Computed values

Compound  Symmetry  Functional  Result
Zr2NiPt  Amm2  r²SCAN  elastic constant (C11) 237 GPa; elastic constant (C12) 148 GPa; elastic constant (C13) 129 GPa; elastic constant (C22) 206 GPa; elastic constant (C23) 115 GPa; elastic constant (C33) 249 GPa
GaAu$_2$  P2$_1$/m, No. 11  r²SCAN  elastic constant (C44) 26.0 GPa; elastic constant (C55) 28.9 GPa; elastic constant (C66) 26.3 GPa; elastic constant (C15) -6.9 GPa; elastic constant (C25) 1.5 GPa; elastic constant (C35) -7.3 GPa
Al$_2$Cu$_3$Pd$_3$  Pmmm, No. 47  r²SCAN  elastic constant (C44) 90.1 GPa; elastic constant (C55) 92.9 GPa; elastic constant (C66) 95.0 GPa
Cr$_2$Ti$_4$Ge$_5$  Ibam, No. 72  r²SCAN  elastic constant (C11) 257 GPa; elastic constant (C12) 74.6 GPa; elastic constant (C13) 42.1 GPa; elastic constant (C22) 276 GPa; elastic constant (C23) 33.5 GPa; elastic constant (C33) 248 GPa
NiCoHf$_4$P$_2$  Pm, No. 6  r²SCAN  elastic constant (C44) 127 GPa; elastic constant (C55) 97.8 GPa; elastic constant (C66) 118 GPa; elastic constant (C15) -6.8 GPa; elastic constant (C25) 4.6 GPa; elastic constant (C35) -14.4 GPa
Ga$_2$ZnTeSe$_3$  P1, No. 1  r²SCAN+rVV10  elastic constant (C44) 37.5 GPa; elastic constant (C55) 37.4 GPa; elastic constant (C66) 36.5 GPa; elastic constant (C14) 0.9 GPa; elastic constant (C15) -4.2 GPa; elastic constant (C16) 3.5 GPa
ZnCoY$_4$  C2/c, No. 15  r²SCAN  elastic constant (C11) 79.6 GPa; elastic constant (C12) 34.5 GPa; elastic constant (C13) 37.7 GPa; elastic constant (C22) 84.7 GPa; elastic constant (C23) 31.6 GPa; elastic constant (C33) 74.4 GPa
Ga$_2$LaSb  P4/mmm, No. 123  r²SCAN  elastic constant (C11) 105 GPa; elastic constant (C12) 48.3 GPa; elastic constant (C13) 33.4 GPa; elastic constant (C33) 96.4 GPa; elastic constant (C44) 42.8 GPa; elastic constant (C66) 41.4 GPa
PdNb$_8$  I4/mmm, No. 139  r²SCAN  elastic constant (C11) 262 GPa; elastic constant (C12) 154 GPa; elastic constant (C13) 140 GPa; elastic constant (C33) 261 GPa; elastic constant (C44) 44.2 GPa; elastic constant (C66) 50.1 GPa
Cr$_2$GaRbO$_8$  C2/m, No. 12  r²SCAN  elastic constant (C11) 48.7 GPa; elastic constant (C12) 25.9 GPa; elastic constant (C13) 7.6 GPa; elastic constant (C22) 136 GPa; elastic constant (C23) 25.9 GPa; elastic constant (C33) 47.0 GPa
C$_{16}$H$_8$Cl$_3$Cu$_2$N$_4$S$_4$Se$_4$  P-1, No. 2  r²SCAN+rVV10  elastic constant (C44) 16.8 GPa; elastic constant (C55) 4.6 GPa; elastic constant (C66) 3.6 GPa; elastic constant (C14) -0.3 GPa; elastic constant (C15) 1.8 GPa; elastic constant (C16) -0.3 GPa
Sr$_3$GeTe$_4$  Pmn2$_1$, No. 31  r²SCAN+rVV10  elastic constant (C11) 90.1 GPa; elastic constant (C12) 8.8 GPa; elastic constant (C13) 8.8 GPa; elastic constant (C22) 80.7 GPa; elastic constant (C23) 8.9 GPa; elastic constant (C33) 80.6 GPa
ZnAg$_2$F$_8$  P2$_1$/c, No. 14  r²SCAN  elastic constant (C11) 70.0 GPa; elastic constant (C12) 15.5 GPa; elastic constant (C13) 31.7 GPa; elastic constant (C22) 44.4 GPa; elastic constant (C23) 18.7 GPa; elastic constant (C33) 76.0 GPa
In$_3$Mg  I4/mmm, No. 139  r²SCAN  elastic constant (C11) 57.7 GPa; elastic constant (C12) 37.7 GPa; elastic constant (C13) 37.3 GPa; elastic constant (C33) 61.1 GPa; elastic constant (C44) 9.0 GPa; elastic constant (C66) 12.1 GPa
PdNi$_4$  Immm, No. 71  r²SCAN  elastic constant (C44) 130 GPa; elastic constant (C55) 69.6 GPa; elastic constant (C66) 129 GPa
InCuSiS$_4$  I-4, No. 82  r²SCAN  elastic constant (C11) 68.9 GPa; elastic constant (C12) 27.0 GPa; elastic constant (C13) 42.2 GPa; elastic constant (C33) 68.0 GPa; elastic constant (C44) 36.6 GPa; elastic constant (C66) 26.2 GPa
C$_6$H$_4$Cl$_2$N$_2$NiO  P2/c, No. 13  r²SCAN+rVV10  elastic constant (C44) 18.2 GPa; elastic constant (C55) 8.7 GPa; elastic constant (C66) 6.7 GPa; elastic constant (C15) -1.7 GPa; elastic constant (C25) -4.2 GPa; elastic constant (C35) -6.1 GPa
ZnBaOTe  P6$_3$mc, No. 186  r²SCAN+rVV10  elastic constant (C11) 91.6 GPa; elastic constant (C12) 46.7 GPa; elastic constant (C13) 27.9 GPa; elastic constant (C33) 74.0 GPa; elastic constant (C44) 25.1 GPa
Sc$_4$SbAsSe$_2$  P2/m, No. 10  r²SCAN  elastic constant (C44) 64.6 GPa; elastic constant (C55) 64.0 GPa; elastic constant (C66) 53.5 GPa; elastic constant (C15) -18.0 GPa; elastic constant (C25) 17.0 GPa; elastic constant (C35) 1.2 GPa
FeYSr$_2$O$_5$  Cmc2$_1$, No. 36  r²SCAN+U  elastic constant (C44) 43.4 GPa; elastic constant (C55) 55.2 GPa; elastic constant (C66) 65.1 GPa
Pb$_3$O$_3$HCl  Pmc2$_1$, No. 26  r²SCAN+rVV10  elastic constant (C44) 15.0 GPa; elastic constant (C55) 13.1 GPa; elastic constant (C66) 6.2 GPa
LaB5O9  P21/c  r²SCAN  elastic constant (C11) 256 GPa; elastic constant (C12) 65.2 GPa; elastic constant (C13) 39.9 GPa; elastic constant (C22) 150 GPa; elastic constant (C23) 56.6 GPa; elastic constant (C33) 158 GPa
CoMnYC$_2$  I-4m2, No. 119  r²SCAN  elastic constant (C11) 248 GPa; elastic constant (C12) 119 GPa; elastic constant (C13) 135 GPa; elastic constant (C33) 201 GPa; elastic constant (C44) 50.4 GPa; elastic constant (C66) 153 GPa
Al$_5$TaTi$_2$  I4/mmm, No. 139  r²SCAN  elastic constant (C11) 200 GPa; elastic constant (C12) 106 GPa; elastic constant (C13) 86.5 GPa; elastic constant (C33) 217 GPa; elastic constant (C44) 115 GPa; elastic constant (C66) 97.4 GPa